Calculated properties

ωB97M-V/SMD//B3LYP-D4 with no outer waters gives the aqueous conversion of [NbO(H2PO4)2(OH)(H2O)2] (distorted octahedral, singlet, ligand bound by 2 phosphoryl O, protonated at phosphoryl O ×4) to [NbO(H2PO4)(H3PO4)(OH)2(H2O)] (octahedral, singlet, ligand bound by 2 phosphoryl O, protonated at phosphoryl O ×5) (balanced by liquid water; ligand, in any protonation state: phosphate) (remark: not checked against measurements) a standard Gibbs energy change (ΔG°, 25 °C) of 3.8 kJ/mol.

ωB97M-V/SMD//B3LYP-D4 with no outer waters predicts that the aqueous conversion of [Co(NH2OH)3(H2O)3]²⁺ (octahedral, quartet, ligand bound by 1 O on N and 2 amine N, protonated at O on N ×2 and amine N) to [Co(NH2OH)3(H2O)3]²⁺ (octahedral, quartet, ligand bound by 2 O on N and 1 amine N, protonated at O on N and amine N ×2) (ligand, in any protonation state: hydroxylamine) (remark: not checked against measurements) has a standard Gibbs energy change (ΔG°, 25 °C) of 7.7 kJ/mol.

LC-ωPBE-D3(BJ)/SMD//B3LYP-D4 with no outer waters predicts that the aqueous conversion of [Bi(H3SiO4)(OH)(H2O)5]⁺ (distorted pentagonal bipyramidal, singlet, ligand bound by 1 O, protonated at O ×3) to [Bi(H3SiO4)(OH)(H2O)3]⁺ (square pyramidal, singlet, ligand bound by 1 O, protonated at O ×3) (balanced by liquid water; ligand, in any protonation state: silicate) (remark: not checked against measurements) has a standard Gibbs energy change (ΔG°, 25 °C) of -23.7 kJ/mol.

r2SCAN-D4/SMD//B3LYP-D4 with no outer waters predicts that the aqueous conversion of [WO2(C6H4NO2)(OH)2]⁻ (distorted octahedral, singlet, ligand bound by 1 carboxyl O and 1 ring N) to [WO3(C6H4NO2)(H2O)]⁻ (octahedral, singlet, ligand bound by 1 carboxyl O and 1 ring N) (balanced by liquid water; ligand, in any protonation state: picolinate) (remark: not checked against measurements) has a standard Gibbs energy change (ΔG°, 25 °C) of 11.0 kJ/mol.

ωB97M-V/SMD//B3LYP-D4 with 12 explicit outer waters and a learned potential's vibrations gives the aqueous conversion of [In(C6H6O7)(H2O)4]⁺ (capped trigonal prismatic, singlet, ligand bound by 1 alcohol OH and 2 carboxyl O, protonated at carboxyl O and coordinated alcohol O) to [In(C6H6O7)(H2O)4]⁺ (octahedral, singlet, ligand bound by 1 alcohol O and 1 carboxyl O, protonated at carboxyl O ×2) (ligand, in any protonation state: citrate) (remark: not checked against measurements; unsure by about 10 kJ/mol) a standard Gibbs energy change (ΔG°, 25 °C) of 1.0 kJ/mol.

PBE0-D3(BJ)/SMD//B3LYP-D4 with no outer waters predicts that the aqueous conversion of [Ce(H2P2O7)(H2O)7]⁺ (capped square antiprismatic, doublet, ligand bound by 2 phosphoryl O, protonated at phosphoryl O ×2) to [Ce(H2P2O7)(H2O)7]⁺ (dodecahedral, doublet, ligand bound by 1 phosphoryl O, protonated at phosphoryl O ×2) (ligand, in any protonation state: pyrophosphate) (remark: not checked against measurements) has a standard Gibbs energy change (ΔG°, 25 °C) of 4.1 kJ/mol.

PBE0-D3(BJ)/SMD//B3LYP-D4 with no outer waters predicts that the aqueous conversion of [V(C2H4O2)(OH)(H2O)4]²⁺ (octahedral, triplet, ligand bound by 1 carboxyl O, protonated at carboxyl O) to [V(C2H3O2)(H2O)6]²⁺ (capped trigonal prismatic, triplet, ligand bound by 1 carboxyl O) (balanced by liquid water; ligand, in any protonation state: acetate) (remark: not checked against measurements) has a standard Gibbs energy change (ΔG°, 25 °C) of 44.7 kJ/mol.

LC-ωPBE-D3(BJ)/SMD//B3LYP-D4 with no outer waters predicts that the aqueous conversion of [Hf(C6H10NO4)(OH)(H2O)2] (distorted capped trigonal prismatic, singlet, ligand bound by 2 alcohol O, 1 amine N and 1 carboxyl O) to [Hf(C6H10NO4)(OH)(H2O)] (octahedral, singlet, ligand bound by 2 alcohol O, 1 amine N and 1 carboxyl O) (balanced by liquid water; ligand, in any protonation state: bicinate) (remark: not checked against measurements) has a standard Gibbs energy change (ΔG°, 25 °C) of -6.9 kJ/mol.

LC-ωPBE-D3(BJ)/SMD//B3LYP-D4 with no outer waters predicts that the aqueous conversion of [Sr(NO3)(OH)(H2O)6] (distorted dodecahedral, singlet, ligand bound by 1 O) to [Sr(NO3)(OH)(H2O)4] (capped octahedral, singlet, ligand bound by 2 O) (balanced by liquid water; ligand, in any protonation state: nitrate) (remark: not checked against measurements) has a standard Gibbs energy change (ΔG°, 25 °C) of -18.8 kJ/mol.

PBE0-D3(BJ)/SMD//B3LYP-D4 with no outer waters predicts that the aqueous conversion of [Hf(H3SiO4)2(OH)4]²⁻ (octahedral, singlet, ligand bound by 2 O, protonated at O ×6) to [Hf(H2SiO4)(H3SiO4)(OH)3]²⁻ (octahedral, singlet, ligand bound by 3 O, protonated at O ×5) (balanced by liquid water; ligand, in any protonation state: silicate) (remark: not checked against measurements) has a standard Gibbs energy change (ΔG°, 25 °C) of 16.8 kJ/mol.

LC-ωPBE-D3(BJ)/SMD//B3LYP-D4 with no outer waters gives the aqueous conversion of [Zr(C3H4O3)(H2O)6]²⁺ (square antiprismatic, singlet, ligand bound by 1 alcohol O and 1 carboxyl O) to [Zr(C3H5O3)(OH)(H2O)5]²⁺ (dodecahedral, singlet, ligand bound by 1 alcohol OH and 1 carboxyl O, protonated at coordinated alcohol O) (balanced by liquid water; ligand, in any protonation state: L-lactate) (remark: not checked against measurements) a standard Gibbs energy change (ΔG°, 25 °C) of 7.3 kJ/mol.

LC-ωPBE-D3(BJ)/SMD//B3LYP-D4 with no outer waters predicts that the aqueous conversion of [La(C2O4)(OH)(H2O)5] (distorted dodecahedral, singlet, ligand bound by 2 carboxyl O) to [La(C2O4)(OH)(H2O)4] (pentagonal bipyramidal, singlet, ligand bound by 2 carboxyl O) (balanced by liquid water; ligand, in any protonation state: oxalate) (remark: not checked against measurements) has a standard Gibbs energy change (ΔG°, 25 °C) of -9.1 kJ/mol.

LC-ωPBE-D3(BJ)/SMD//B3LYP-D4 with no outer waters gives the aqueous conversion of [Fe(C4H14N3)(OH)(H2O)3]³⁺ (octahedral, sextet, ligand bound by 2 amine N, protonated at amine N) to [Fe(C4H15N3)(OH)2(H2O)3]³⁺ (octahedral, sextet, ligand bound by 1 amine N, protonated at amine N ×2) (balanced by liquid water; ligand, in any protonation state: diethylenetriamine) (remark: not checked against measurements) a standard Gibbs energy change (ΔG°, 25 °C) of -1.9 kJ/mol.

ωB97M-V/SMD//B3LYP-D4 with no outer waters predicts that the aqueous conversion of [Cu(NH3)5(H2O)]³⁺ (octahedral, triplet) to [Cu(NH3)5]³⁺ (square pyramidal, singlet) (balanced with H2O(l)) (remark: not checked against measurements) has a standard Gibbs energy change (ΔG°, 25 °C) of 11.4 kJ/mol.

r2SCAN-D4/SMD//B3LYP-D4 with no outer waters predicts that the aqueous conversion of [Zn(C6H12NO4)(H2O)2]⁺ (distorted octahedral, singlet, ligand bound by 2 alcohol OH, 1 amine N and 1 carboxyl O, protonated at coordinated alcohol O ×2) to [Zn(C6H12NO4)(H2O)3]⁺ (octahedral, singlet, ligand bound by 1 alcohol OH, 1 amine N and 1 carboxyl O, protonated at alcohol O and coordinated alcohol O) (balanced by liquid water; ligand, in any protonation state: bicinate) (remark: not checked against measurements) has a standard Gibbs energy change (ΔG°, 25 °C) of 17.3 kJ/mol.

PBE0-D3(BJ)/SMD//B3LYP-D4 with no outer waters predicts that the aqueous conversion of [Mn(H3SiO4)(OH)(H2O)4] (octahedral, sextet, ligand bound by 1 O, protonated at O ×3) to [Mn(H3SiO4)(OH)(H2O)2] (tetrahedral, sextet, ligand bound by 1 O, protonated at O ×3) (balanced by liquid water; ligand, in any protonation state: silicate) (remark: not checked against measurements) has a standard Gibbs energy change (ΔG°, 25 °C) of 6.0 kJ/mol.

ωB97M-V/SMD//B3LYP-D4 with no outer waters gives the aqueous conversion of [Hf(C2H4NO2)(C2H5NO2)(OH)(H2O)3]²⁺ (pentagonal bipyramidal, singlet, ligand bound by 1 amine N and 2 carboxyl O, protonated at amine N) to [Hf(C2H4NO2)(C2H5NO2)(OH)(H2O)4]²⁺ (dodecahedral, singlet, ligand bound by 1 amine N and 2 carboxyl O, protonated at amine N) (balanced by liquid water; ligand, in any protonation state: glycinate) (remark: not checked against measurements) a standard Gibbs energy change (ΔG°, 25 °C) of 11.0 kJ/mol.

ωB97M-V/SMD//B3LYP-D4 with no outer waters predicts that the aqueous conversion of [B(C2H4NO2)(C2H5NO2)(OH)2] (tetrahedral, singlet, ligand bound by 1 amine N and 1 carboxyl O, protonated at amine N) to [B(C2H4NO2)2(OH)] (tetrahedral, singlet, ligand bound by 2 amine N and 1 carboxyl O) (balanced by liquid water; ligand, in any protonation state: glycinate) (remark: not checked against measurements) has a standard Gibbs energy change (ΔG°, 25 °C) of 3.5 kJ/mol.

r2SCAN-D4/SMD//B3LYP-D4 with no outer waters predicts that the aqueous conversion of [Ce(H3SiO4)2(OH)(H2O)4] (distorted capped trigonal prismatic, doublet, ligand bound by 2 O, protonated at O ×6) to [Ce(H2SiO4)(H3SiO4)(H2O)6] (dodecahedral, doublet, ligand bound by 2 O, protonated at O ×5) (balanced by liquid water; ligand, in any protonation state: silicate) (remark: not checked against measurements; Ce's f orbital was held fixed, which can move it by several kJ/mol) has a standard Gibbs energy change (ΔG°, 25 °C) of 9.0 kJ/mol.

PBE0-D3(BJ)/SMD//B3LYP-D4 with no outer waters gives the aqueous conversion of [Mo(C2H5O7P2)(OH)(H2O)3]⁻ (octahedral, quartet, ligand bound by 2 phosphoryl O, protonated at alcohol O and phosphoryl O) to [Mo(C2H4O7P2)(H2O)4]⁻ (octahedral, quartet, ligand bound by 2 phosphoryl O, protonated at alcohol O) (balanced by liquid water; ligand, in any protonation state: 1-hydroxyethane-1,1-diphosphonate) (remark: not checked against measurements) a standard Gibbs energy change (ΔG°, 25 °C) of 5.3 kJ/mol.

ωB97M-V/SMD//B3LYP-D4 with no outer waters predicts that the aqueous conversion of [VO(C4H4O6)(OH)(H2O)2] (distorted octahedral, singlet, ligand bound by 1 alcohol O and 1 carboxyl O, protonated at alcohol O and carboxyl O) to [VO(C4H5O6)(OH)2] (tetrahedral, singlet, ligand bound by 1 alcohol O, protonated at alcohol O and carboxyl O ×2) (balanced by liquid water; ligand, in any protonation state: L-tartrate) (remark: not checked against measurements) has a standard Gibbs energy change (ΔG°, 25 °C) of -5.8 kJ/mol.

ωB97M-V/SMD//B3LYP-D4 with no outer waters predicts that the aqueous conversion of [Co(C3H4N2)2(H2O)4]³⁺ (octahedral, singlet, ligand bound by 2 ring N, protonated at ring N ×2) to [Co(C3H4N2)2(H2O)4]³⁺ (octahedral, quintet, ligand bound by 2 ring N, protonated at ring N ×2) (ligand, in any protonation state: imidazole) (remark: not checked against measurements) has a standard Gibbs energy change (ΔG°, 25 °C) of 43.3 kJ/mol.

PBE0-D3(BJ)/SMD//B3LYP-D4 with no outer waters gives the aqueous conversion of [Ta(HPO4)(H2PO4)(OH)3]⁻ (distorted octahedral, singlet, ligand bound by 3 phosphoryl O, protonated at phosphoryl O ×3) to [Ta(HPO4)(H2PO4)(OH)3(H2O)]⁻ (pentagonal bipyramidal, singlet, ligand bound by 3 phosphoryl O, protonated at phosphoryl O ×3) (balanced by liquid water; ligand, in any protonation state: phosphate) (remark: not checked against measurements) a standard Gibbs energy change (ΔG°, 25 °C) of 23.2 kJ/mol.

PBE0-D3(BJ)/SMD//B3LYP-D4 with no outer waters predicts that the aqueous conversion of [ScBr(H2O)5]²⁺ (octahedral, singlet) to [ScBr(H2O)6]²⁺ (pentagonal bipyramidal, singlet) (balanced with H2O(l)) (remark: not checked against measurements) has a standard Gibbs energy change (ΔG°, 25 °C) of 14.4 kJ/mol.

r2SCAN-D4/SMD//B3LYP-D4 with no outer waters gives the aqueous conversion of [Hf(C6H5O3)(OH)(H2O)4]²⁺ (pentagonal bipyramidal, singlet, ligand bound by 1 carbonyl O and 1 phenolic O) to [Hf(C6H5O3)(OH)(H2O)5]²⁺ (dodecahedral, singlet, ligand bound by 1 carbonyl O and 1 phenolic O) (balanced by liquid water; ligand, in any protonation state: maltolate) (remark: not checked against measurements) a standard Gibbs energy change (ΔG°, 25 °C) of 15.6 kJ/mol.

LC-ωPBE-D3(BJ)/SMD//B3LYP-D4 with no outer waters gives the aqueous conversion of [Fe(CN)2(H2O)4]⁺ (octahedral, doublet, ligand bound by 2 C) to [Fe(CN)2(H2O)4]⁺ (octahedral, sextet, ligand bound by 2 C) (ligand, in any protonation state: cyanide) (remark: not checked against measurements) a standard Gibbs energy change (ΔG°, 25 °C) of 15.5 kJ/mol.

r2SCAN-D4/SMD//B3LYP-D4 with no outer waters predicts that the aqueous conversion of [Hf(C2H5O2)(OH)(H2O)6]²⁺ (dodecahedral, singlet, ligand bound by 1 alcohol O, protonated at alcohol O) to [Hf(C2H5O2)(OH)(H2O)5]²⁺ (pentagonal bipyramidal, singlet, ligand bound by 1 alcohol O, protonated at alcohol O) (balanced by liquid water; ligand, in any protonation state: ethylene glycol) (remark: not checked against measurements) has a standard Gibbs energy change (ΔG°, 25 °C) of -7.6 kJ/mol.

ωB97M-V/SMD//B3LYP-D4 with no outer waters predicts that the aqueous conversion of [CeF4(H2O)3]⁻ (distorted capped trigonal prismatic, doublet) to [CeF4(H2O)2]⁻ (octahedral, doublet) (balanced by liquid water) (remark: not checked against measurements) has a standard Gibbs energy change (ΔG°, 25 °C) of -9.6 kJ/mol.

ωB97M-V/SMD//B3LYP-D4 with no outer waters predicts that the aqueous conversion of [Ti(C4H4O6)(H2O)4]⁺ (octahedral, doublet, ligand bound by 1 alcohol O and 1 carboxyl O, protonated at alcohol O and carboxyl O) to [Ti(C4H5O6)(OH)(H2O)4]⁺ (octahedral, doublet, ligand bound by 1 carboxyl O, protonated at alcohol O ×2 and carboxyl O) (balanced by liquid water; ligand, in any protonation state: L-tartrate) (remark: not checked against measurements) has a standard Gibbs energy change (ΔG°, 25 °C) of 23.4 kJ/mol.

PBE0-D3(BJ)/SMD//B3LYP-D4 with no outer waters predicts that the aqueous conversion of [Co(C6H15NO3)(H2O)2]²⁺ (distorted octahedral, quartet, ligand bound by 3 alcohol OH and 1 amine N, protonated at coordinated alcohol O ×3) to [Co(C6H15NO3)(H2O)3]²⁺ (octahedral, quartet, ligand bound by 2 alcohol OH and 1 amine N, protonated at alcohol O and coordinated alcohol O ×2) (balanced by liquid water; ligand, in any protonation state: triethanolamine) (remark: not checked against measurements) has a standard Gibbs energy change (ΔG°, 25 °C) of 10.0 kJ/mol.

PBE0-D3(BJ)/SMD//B3LYP-D4 with no outer waters gives the aqueous conversion of [Pt(SO4)2(H2O)2]²⁻ (square planar, singlet, ligand bound by 2 sulfuryl O) to [Pt(SO4)2(H2O)]²⁻ (square planar, singlet, ligand bound by 3 sulfuryl O) (balanced by liquid water; ligand, in any protonation state: sulfate) (remark: not checked against measurements) a standard Gibbs energy change (ΔG°, 25 °C) of 7.0 kJ/mol.

ωB97M-V/SMD//B3LYP-D4 with 12 explicit outer waters and a learned potential's vibrations predicts that the aqueous conversion of [Y(NH2O)(H2O)6]²⁺ (dodecahedral, singlet, ligand bound by 1 O on N and 1 amine N) to [Y(NH2OH)(OH)(H2O)7]²⁺ (tricapped trigonal prismatic, singlet, ligand bound by 1 O on N, protonated at amine N) (balanced by liquid water; ligand, in any protonation state: hydroxylamine) (remark: not checked against measurements; unsure by about 10 kJ/mol) has a standard Gibbs energy change (ΔG°, 25 °C) of 28.0 kJ/mol.